First-principles data

rev-vdW-DF2 gives InMe3 adsorbed on bare Cu(110) (coverage 0.93 per nm², reacted: split into InCH3 (on Cu) and 2 × CH3 (on Cu), 2 In-C bonds opened) a shortest interfacial In-Cu bond, adsorbate In to substrate Cu of 2.69 angstrom.